r2SCAN+rVV10 gives trigonal Re2SSe3 in P-3m1, #164 a calculated density of 9.165 g/cm^3, a mean nearest-neighbour distance of 2.479 Å, an a of 6.307 Å, a c lattice constant of 6.746 Å and an average nearest-neighbor distance at the 6-coordinate Re site of 2.502 Å.
PBEsol on HSE06 bands + SOC predicts that trigonal Li2Se2Sr in P-3m1, #164 has an isotropic average of the electron mobility at room temperature of 21.25 cm2/V·s, an electron mobility (⊥ c, 300 K) of 28.94 cm2/V·s and an electron mobility along the c axis at room temperature of 5.878 cm2/V·s.
PET-MAD-S 1.6 (machine-learned potential) gives monoclinic As3CuPb2 in Cc, #9 a mean atomic volume of 27.5 Å³/atom.
HSE06 hybrid DFT gives monoclinic AsCo2S2Sb in P21, #4 (remark: without LO-TO splitting) a highest optical phonon frequency at Γ of 407 cm^-1.